* In3SeS in P2/m: optB88-vdW DOS within ~0.2 eV of E_F 0.252 states/eV per atom